Simulation summary

SOGGA11 predicts that MgCdHg2S4 (I-42m) has a me* of 0.21 m_e.
LAK predicts that Ca6S5Se (C2/m) (remark: doubtful) has a me* of 0.44 m_e.
DFT (PBEsol) predicts that K2Sb2SSe3 (P1) has a me* of 0.37 m_e.
r²SCAN+D3(BJ) gives GeBiSe3 (P-31m) a me* of 0.15 m_e.
MS0 gives PdSnF6 (R-3m) a me* of 0.59 m_e.
DFT (PBEsol) gives LiCaBN2 (I-4m2) a me* of 0.54 m_e.
MS0 gives NaLi3Sn2O6 (P1) a me* of 0.44 m_e.
DFT (PBEsol) predicts that Rb2Sc2F4Br3Cl (I4mm) (remark: doubtful) has a me* of 1.64 m_e.
r2SCAN meta-GGA predicts that KLaSn2O6 (C2/m) has a me* of 0.47 m_e.
DFT-LDA predicts that Zn3SbI3 (Pm) has a me* of 0.14 m_e.
HLE17 gives Rb3PTe4 (I-43m) a me* of 0.87 m_e.
r²SCAN+D4 predicts that Cs2Be2Br3Cl3 (P1) has a me* of 0.39 m_e.
r2SCAN meta-GGA gives Mg3BeS4 (R-3m) a me* of 0.39 m_e.
TASK predicts that Mg2Cd2SeTe3 (Amm2) has a me* of 0.22 m_e.
r2SCAN meta-GGA gives Na2HfF6 (P-31m) a me* of 0.58 m_e.
DFT-LDA gives Ga3TeSe2 (Cm) a me* of 0.10 m_e.